Ge<sub>2</sub>TeSe (No. 26) / optB86b-vdW / ρ 5.69 g/cm³
Hf(CN2)2 (Pbcn) / DFT-r2SCAN / ρ 3.80 g/cm³ / decomposition energy (negative if stable) 24 meV per atom / cohesive energy 6.46 eV/atom
Na<sub>14</sub>Cd<sub>3</sub>Sb<sub>4</sub>O<sub>20</sub> (No. 1) / DFT-r2SCAN / ρ 4.85 g/cm³ / decomposition energy (negative if stable) 12 meV per atom / cohesive energy 3.80 eV/atom
Li<sub>4</sub>C<sub>24</sub>O<sub>15</sub>N<sub>4</sub>H<sub>24</sub>Te (No. 1) / r2SCAN+D4 / ρ 1.78 g/cm³ / decomposition energy (negative if stable) 251 meV per atom
RhIrPt (No. 59) / DFT-r2SCAN / ρ 18.85 g/cm³ / decomposition energy (negative if stable) 12 meV per atom / cohesive energy 6.10 eV/atom / DOS at E<sub>F</sub> 1.34 per eV per atom
Ba<sub>4</sub>Ga<sub>2</sub>HfTeO<sub>12</sub> (No. 12) / DFT-r2SCAN / ρ 7.27 g/cm³ / decomposition energy (negative if stable) 23 meV per atom / cohesive energy 5.49 eV/atom
MgZnS2 (R3m), no spin / DFT-r2SCAN / ρ 3.03 g/cm³ / cohesive energy 3.56 eV/atom
TiB (No. 63) / DFT-r2SCAN / ρ 4.60 g/cm³ / decomposition energy (negative if stable) 5 meV per atom / cohesive energy 6.33 eV/atom / DOS at E<sub>F</sub> 0.46 per eV per atom [measured: TiB (Pnma): density = 4.57 g/cm³, cohesive energy = 279 kcal/mol, or 6.05 eV per atom (298 K)]